Computed values

Q: What does HSE06 hybrid DFT give for Li substituting for Ni in B20 NiSi (P213) (1 in 16)?
A: The density of states within about 0.4 eV of the Fermi energy is 0.268 states/eV per atom.

Q: What does DFT (PBEsol) give for rhombohedral Hf₃Sb₄Ta (R3, No. 146)?
A: The density of states within about 0.4 eV of the Fermi energy is 0.391 states/eV per atom, the GH is 66.60 GPa, the Hill-averaged Young's modulus is 170.7 GPa, the maximum zone-centre phonon frequency ω_max of the modelled cell is 207.1 cm⁻¹, the Poisson's ratio (Hill) is 0.282 and the polycrystalline longitudinal elastic wave velocity vl is 4.284 km s⁻¹.

Task: estimate the MS0 result for chromium-site nickel (Ni_Cr) in cubic Cr₂Rh (Fd3̄m, No. 227) (1 out of 16).
Answer: density of states within about 0.4 eV of the Fermi energy 0.797 states/eV per atom

Task: estimate the rVV10 result for vanadium-site manganese (Mn_V) in rhombohedral O₃V₂ (doped with 25% manganese).
Answer: density of states within about 0.4 eV of the Fermi energy 0.717 states/eV per atom, spin polarization P close to the Fermi level 67.03 %, total spin magnetic moment of the cell 10.03 μB and maximum atom-resolved spin moment 4.148 μB

Task: estimate the r²SCAN+SOC result for a neutral aluminum antisite on the gallium site (Al_Ga) in rhombohedral ordered HfGa₀.₅Al₁.₅ (R3̄m, No. 166) (supercell size: 24 atoms).
Answer: density of states within about 0.4 eV of the Fermi energy 0.315 states/eV per atom

Task: estimate the DFT (PBEsol) result for trigonal CdGaGd (P31m, No. 157).
Answer: density of states within about 0.4 eV of the Fermi energy 0.740 states/eV per atom, spin polarization P close to the Fermi level -55.88 % and maximum atom-resolved spin moment 7.003 μB

Task: estimate the r2SCAN meta-GGA result for germanium-site aluminum (Al_Ge) (8-fold site) in trigonal Ge₉Pd₂₅ (P3̄, No. 147) (1 out of 9).
Answer: density of states within about 0.4 eV of the Fermi energy 0.419 states/eV per atom

Task: estimate the BEEF-vdW result for a neutral O interstitial in Co3Ga2Al (P4/mmm) (24-atom cell).
Answer: density of states within about 0.4 eV of the Fermi energy 0.571 states/eV per atom